Computed values

At the r²SCAN level, the N(i)^0 defect in metallic rhodium (simulation box of 27 atoms) shows a near-Fermi-level density of states (DOS, window half-width ≈ 0.4 eV) of 1.315 states/eV per atom.
According to PBE, VO [I4/mmm] (remark: doubtful) has a near-Fermi-level density of states (DOS, window half-width ≈ 0.4 eV) of 0.532 states/eV per atom.
At the PBEsol level, Ni3Cu3Sb2 [P-4m2] shows a near-Fermi-level density of states (DOS, window half-width ≈ 0.4 eV) of 0.524 states/eV per atom.
At the PBEsol level, ThCoSn [P-62m] shows a near-Fermi-level density of states (DOS, window half-width ≈ 0.4 eV) of 0.536 states/eV per atom.
At the r²SCAN level, Zr2TaC2N [I4/mmm] shows a near-Fermi-level density of states (DOS, window half-width ≈ 0.4 eV) of 0.273 states/eV per atom.
At the PBEsol level, the B(C) defect (next to 3 Si and 1 Sn) in GeSiCSn [Pm] (B doping level: 16.7%) shows a near-Fermi-level density of states (DOS, window half-width ≈ 0.4 eV) of 0.091 states/eV per atom.
According to GFN1-xTB (tight binding), a neutral Si vacancy (site 3 of 4) in GeSi2C3 [Cm] (36-atom cell) has a near-Fermi-level density of states (DOS, window half-width ≈ 0.4 eV) of 0.300 states/eV per atom.
According to PBEsol, the Si(Ni)^0 defect in Co2NiSi6 [P-3m1] (simulation box of 36 atoms) has a near-Fermi-level density of states (DOS, window half-width ≈ 0.4 eV) of 0.252 states/eV per atom.
According to r2SCAN+rVV10, a neutral Pd-on-Pt antisite (4-fold site) in PtPdSi [Amm2] (36-atom cell) has a near-Fermi-level density of states (DOS, window half-width ≈ 0.4 eV) of 0.193 states/eV per atom.
At the RPBE level, ordered Au2PbAsP0.5Sb0.5 [Cm] shows a near-Fermi-level density of states (DOS, window half-width ≈ 0.4 eV) of 0.371 states/eV per atom.
According to PBE, CoPtAl2 [P4/mmm] has a near-Fermi-level density of states (DOS, window half-width ≈ 0.4 eV) of 0.385 states/eV per atom, a spin polarization near the Fermi level of 8.58 % and a maximum local spin moment of 0.805 μB.
At the PBE level, the H(N) defect in HfNbCN [P3m1] (1 in every 9 substituted) shows a near-Fermi-level density of states (DOS, window half-width ≈ 0.4 eV) of 0.257 states/eV per atom.